Computed values

With r²SCAN, we obtain for chlorine in an interstitial position (Cl_i) in Ti2AlN [P63/mmc] (p(HCl) = p(H2) = 1 bar, assuming no compound formation) (remark: not checked against measurements) a log10 of the equilibrium concentration of dissolved Cl in atoms per host atom at 100 °C of -45.3, a log10 of the equilibrium concentration of dissolved Cl in atoms per host atom at 400 °C of -27.7 and a log10 of the equilibrium concentration of dissolved Cl in atoms per host atom at 800 °C of -19.4.